DFT results

crystal; space group; system; functional; density of states N(E) averaged over approximately E_F ± 0.2 eV [states/eV per atom]
Hf₂TaSe₄Te₂; C2/m, no. 12; sheared by +1.5% between the [010] and [001] axes; LDA; 0.394
Nb6AlSnC2; Fm-3m; -; r2SCAN+rVV10; 1.396